Simulation summary

With HSE06 on r²SCAN geometries, we obtain for an O atom (bonded to 3 Ga; 2.59 Å from the defect) at an O vacancy with one H 2.6 Å away (charge -1; as H on metal; the missing O was bonded to 4 Ga; the metals nearest to the vacant site are Ga at 1.5 Å, Ga at 1.8 Å, Ga at 2.3 Å, Ga at 2.3 Å and Ga at 3.3 Å) in a-Ga2O3 (remark: such values missed their lab check; a learned potential made the glass; metals trap two of the electrons) a ¹⁷O quadrupole coupling constant (C_Q) of 4.58 MHz.
With PBEsol on r²SCAN geometries, we obtain for Zn_i in amorphous Ru50Ta50 (relaxed from the largest voids, mean over sites) (remark: not checked against measurements; a learned potential made the glass) an insertion energy relative to bulk Zn of 0.28 eV.
Calculations on a periodically ordered alloy containing 1 Be_Al per 8 Al lattice sites in aluminum nitride (space group #186) (wurtzite structure, neutral Al7BeN8 cell of symmetry P3m1, in tension along [0001], other stresses relaxed) with r2SCAN (remark: the cell distorts with no load, and only one orientation of that was followed) yield an ε_trans along [2-1-10] at ε_axial = +1% of -0.2 %, an ε_trans along [2-1-10] at ε_axial = +2.5% of -0.4 %, an ε_trans along [2-1-10] at ε_axial = +5% of -0.7 %, an ε_trans along [2-1-10] at ε_axial = +7.5% of -1.0 %, an ε_trans along [2-1-10] at ε_axial = +10% of -1.2 % and an ε_trans along [2-1-10] at ε_axial = +12.5% of -1.3 %.
With HSE06, we obtain for Pd on Zn's site in Zn4SeS3 (space group P-43m) (an ordered alloy) a highest stable charge q of 1 e.
Calculations on the etch step *Ga + *OH + HF(g) + HF(g) → *Ga-F + HF(g) + H2O(g) (HF turning OH into H2O, with a second HF as the proton's relay) on GaN(0001) with 75% of the surface Ga atoms terminated by OH and 25% by H2O (1.05 nm² cell) with rev-vdW-DF2//r²SCAN+rVV10 (remark: not checked against measurements; the polar slab has an unscreened field; the surface is metastable, as it has a lower form) yield a net reaction energy including product desorption, relative to the separated reactants of -0.26 eV, an E_rxn at the best site found, isolated reactants to isolated products of -0.33 eV, a final-state energy before desorption, relative to the separated reactants of -1.10 eV and a total desorption energy of both gaseous products of 0.84 eV.
With r²SCAN+rVV10, we obtain for the •Ga≡N3 defect near the interface of SiO2 on polar-face Al0.25Ga0.75N (0.6 Å into the Al0.25Ga0.75N from interface 1, the metal face, (0001), of Al0.25Ga0.75N against SiO2, total charge 0, reaction: among the atoms of Ga• + HF, a step that breaks F-H and forms Al-F and O-H) (remark: one path at one site in one model; a more direct path may be much lower; an end point may not be fully relaxed; a doubtful saddle; no saddle lies above both ends; more than one step, with one saddle converged; the path dips below its end; not checked against measurements) a back-reaction barrier, E_b,rev of 1.07 eV.
Calculations on cyclo[CH2CH2CH2CHCH]* → cyclo[CH2CH2CHCHCH]* + H* on the Si-terminated HfSi(210) surface (b < c < a setting) with RPBE//rev-vdW-DF2 yield an activation energy from the adsorbed reactant of 1.22 eV and a transition-state level on the energy profile, with the gas-phase reactant as zero of 1.18 eV.
Calculations on an isolated W atom adsorbed on Ru(0001) covered by two pseudomorphic Ag overlayers with PBEsol (remark: not checked against measurements; the adatom is metastable, as it's lower once it enters or rearranges the surface; it may sink or react before it hops; the adatom is partly embedded, or the surface buckles under it; the added element's arrangement is assumed) yield a hopping barrier along the easiest diffusion direction of 0.084 eV.